Computed values

Compound & Space group & Case & Functional & Result \\
\hline
trigonal SnNbS$_{4}$ & P3m1, trigonal & indium dopant on a niobium site, site fraction 1/4 & rev-vdW-DF2 & lattice constant a 3.605 Å; lattice constant c 11.70 Å; mean distance from the doped site to its 6 nearest neighbours 2.623 Å; change in volume per atom 3.448 % \\
monoclinic Be$_{2}$CdZnTe$_{3}$Se & Cm, monoclinic & - & revPBE+D3 & hole mass (harmonic mean over directions) 0.279 m_e; energy of mixing from Be2CdZnTe4 and Be2CdZnSe4 in the Cm structure -7.663 meV/atom \\